{"compound": "B2NP", "space_group": "P3m1", "system": "+2.4% uniaxial strain along [1-100], other dimensions held", "method": "PET-OMAD-S (machine-learned potential)", "total energy per atom referenced to zero strain [meV atom⁻¹]": 5.669, "uniaxial stress (tension positive) [GPa]": 8.171}
{"compound": "SrAlSiH", "space_group": "P3m1", "system": "-2.25% (0001) biaxial strain, out-of-plane dimension fixed", "method": "PBEsol", "total energy per atom referenced to zero strain [meV atom⁻¹]": 12.52, "⟨σ∥⟩ (tension positive) [GPa]": -4.899}
{"compound": "ZB indium monophosphide", "system": "(111) biaxial strain, ε = +1.5%", "method": "Vashishta (force field)", "total energy per atom referenced to zero strain [meV atom⁻¹]": 4.533, "⟨σ∥⟩ (tension positive) [GPa]": 1.876}
{"compound": "GaB2N2P", "space_group": "I-4m2", "system": "+3.6% biaxial strain in the (001) plane, other dimensions held", "method": "MACE-MPA-0 (machine-learned potential)", "total energy per atom referenced to zero strain [meV atom⁻¹]": 26.21, "⟨σ∥⟩ (tension positive) [GPa]": 11.82}
{"compound": "GeSiC2", "space_group": "P-4m2", "system": "+2% (100) biaxial strain, out-of-plane dimension fixed", "method": "PBE", "total energy per atom referenced to zero strain [meV atom⁻¹]": 13.70, "⟨σ∥⟩ (tension positive) [GPa]": 9.297}
{"compound": "half-Heusler HfPtGe", "space_group": "F-43m", "system": "+1% biaxial strain in the (110) plane", "method": "MACE-MPA-0 (machine-learned potential)", "total energy per atom referenced to zero strain [meV atom⁻¹]": 2.924, "⟨σ∥⟩ (tension positive) [GPa]": 2.350}
{"compound": "zincite (zinc monoxide)", "system": "(0001) biaxial strain, ε = +1.5%", "method": "PET-OMat-S+D3(BJ) (machine-learned potential)", "total energy per atom referenced to zero strain [meV atom⁻¹]": 3.447, "⟨σ∥⟩ (tension positive) [GPa]": 2.999}
{"compound": "aluminium", "space_group": "Fm-3m", "system": "-2% axial strain in the [001] direction", "method": "PET-OMAD-S (machine-learned potential)", "total energy per atom referenced to zero strain [meV atom⁻¹]": 1.742, "uniaxial stress (tension positive) [GPa]": -1.706}
{"compound": "wurtzite aluminium nitride", "space_group": "P63mc", "system": "ε = +1.5% along [11-20], all other strain components zero", "method": "PBEsol", "total energy per atom referenced to zero strain [meV atom⁻¹]": 2.671, "uniaxial stress (tension positive) [GPa]": 5.497}
{"compound": "periclase (magnesium monoxide)", "system": "(111) biaxial strain, ε = +1%", "method": "rigid-ion Morse (force field)", "total energy per atom referenced to zero strain [meV atom⁻¹]": 1.995, "⟨σ∥⟩ (tension positive) [GPa]": 3.300}
{"compound": "zincblende aluminum monophosphide", "system": "(001) biaxial strain, ε = +1%", "method": "GFN1-xTB (tight binding)", "total energy per atom referenced to zero strain [meV atom⁻¹]": 1.336, "⟨σ∥⟩ (tension positive) [GPa]": 0.964}
{"compound": "zinc-blende GaAs", "space_group": "F-43m", "system": "+1.5% biaxial strain in the (001) plane", "method": "PBE", "total energy per atom referenced to zero strain [meV atom⁻¹]": 3.275, "⟨σ∥⟩ (tension positive) [GPa]": 1.413}
{"compound": "hexagonal diamond elemental silicon", "space_group": "P63/mmc", "system": "+3% (0001) biaxial strain, out-of-plane dimension fixed", "method": "r2SCAN", "total energy per atom referenced to zero strain [meV atom⁻¹]": 26.78, "⟨σ∥⟩ (tension positive) [GPa]": 6.670}
{"compound": "SnGe", "space_group": "F-43m", "system": "(001) biaxial strain, ε = -3%", "method": "PET-OMAD-S (machine-learned potential)", "total energy per atom referenced to zero strain [meV atom⁻¹]": 12.49, "⟨σ∥⟩ (tension positive) [GPa]": -2.315}
{"compound": "zincblende aluminium antimonide", "system": "-1.5% axial strain in the [001] direction", "method": "PET-OMat-S (machine-learned potential)", "total energy per atom referenced to zero strain [meV atom⁻¹]": 0.992, "uniaxial stress (tension positive) [GPa]": -0.714}
{"compound": "BN", "space_group": "F-43m", "system": "-3% biaxial strain in the (001) plane", "method": "revTPSS", "total energy per atom referenced to zero strain [meV atom⁻¹]": 31.65, "⟨σ∥⟩ (tension positive) [GPa]": -29.35}
{"compound": "carbon", "space_group": "Fd-3m", "system": "(001) biaxial strain, ε = -1.6%", "method": "PET-OMat-S (machine-learned potential)", "total energy per atom referenced to zero strain [meV atom⁻¹]": 10.63, "⟨σ∥⟩ (tension positive) [GPa]": -18.94}
{"compound": "InGaN2", "space_group": "R-3m", "system": "+1% axial strain in the [0001] direction", "method": "SevenNet-l3i5 (machine-learned potential)", "total energy per atom referenced to zero strain [meV atom⁻¹]": 1.034, "uniaxial stress (tension positive) [GPa]": 2.910}
{"compound": "Sc2InN3", "space_group": "I4/mmm", "system": "-1.2% axial strain in the [001] direction", "method": "PET-OMAD-S (machine-learned potential)", "total energy per atom referenced to zero strain [meV atom⁻¹]": 1.450, "uniaxial stress (tension positive) [GPa]": -3.300}
{"compound": "Y2C", "space_group": "R-3m", "system": "+1.5% biaxial strain in the (0001) plane", "method": "r2SCAN", "total energy per atom referenced to zero strain [meV atom⁻¹]": 6.182, "⟨σ∥⟩ (tension positive) [GPa]": 2.724}
{"compound": "tetragonal lead(II) titanate", "system": "(001) biaxial strain, ε = -0.8%", "method": "PBEsol", "total energy per atom referenced to zero strain [meV atom⁻¹]": 0.449, "⟨σ∥⟩ (tension positive) [GPa]": -0.706}
{"compound": "trimagnesium diantimonide", "space_group": "P-3m1", "system": "-2% axial strain in the [11-20] direction", "method": "MACE-MPA-0 (machine-learned potential)", "total energy per atom referenced to zero strain [meV atom⁻¹]": 1.477, "uniaxial stress (tension positive) [GPa]": -0.884}
{"compound": "β-Sn", "space_group": "I41/amd", "system": "+2.4% biaxial strain in the (001) plane, other dimensions held", "method": "PBEsol", "remark": "doubtful", "total energy per atom referenced to zero strain [meV atom⁻¹]": 11.23}
{"compound": "HfSiC2", "space_group": "R3m", "system": "-2% uniaxial strain along [0001]", "method": "MACE-MPA-0 (machine-learned potential)", "total energy per atom referenced to zero strain [meV atom⁻¹]": 3.956, "uniaxial stress (tension positive) [GPa]": -4.768}
{"compound": "rutile germanium(IV) oxide", "system": "(001) biaxial strain, ε = +1%", "method": "rigid-ion Morse (force field)", "total energy per atom referenced to zero strain [meV atom⁻¹]": 2.828, "⟨σ∥⟩ (tension positive) [GPa]": 4.701}
{"compound": "CaGaSiH", "space_group": "P3m1", "system": "+3% biaxial strain in the (0001) plane, other dimensions held", "method": "r2SCAN", "total energy per atom referenced to zero strain [meV atom⁻¹]": 18.33, "⟨σ∥⟩ (tension positive) [GPa]": 5.380}
{"compound": "copper", "space_group": "Fm-3m", "system": "(001) biaxial strain, ε = -1.6%", "method": "MACE-MPA-0 (machine-learned potential)", "total energy per atom referenced to zero strain [meV atom⁻¹]": 2.223, "⟨σ∥⟩ (tension positive) [GPa]": -1.981}
{"compound": "zincblende cadmium(II) telluride", "space_group": "F-43m", "system": "(001) biaxial strain, ε = +1.5%", "method": "PET-OMat-S+D3(BJ) (machine-learned potential)", "total energy per atom referenced to zero strain [meV atom⁻¹]": 1.335, "⟨σ∥⟩ (tension positive) [GPa]": 0.472}
{"compound": "bismuth oxyselenide", "space_group": "I4/mmm", "system": "(001) biaxial strain, ε = +2.25%", "method": "PBE+D4", "total energy per atom referenced to zero strain [meV atom⁻¹]": 11.25, "⟨σ∥⟩ (tension positive) [GPa]": 4.131}
{"compound": "antifluorite disodium telluride", "system": "+0.8% axial strain in the [110] direction", "method": "SCAN", "total energy per atom referenced to zero strain [meV atom⁻¹]": 0.295, "uniaxial stress (tension positive) [GPa]": 0.325}
{"compound": "rock-salt TiC", "space_group": "Fm-3m", "system": "+0.8% biaxial strain in the (110) plane", "method": "PET-OMAD-S (machine-learned potential)", "total energy per atom referenced to zero strain [meV atom⁻¹]": 2.009, "⟨σ∥⟩ (tension positive) [GPa]": 4.030}
{"compound": "B2NAs", "space_group": "P-4m2", "system": "(100) biaxial strain, ε = +2%", "method": "GFN1-xTB (tight binding)", "total energy per atom referenced to zero strain [meV atom⁻¹]": 12.25, "⟨σ∥⟩ (tension positive) [GPa]": 9.846}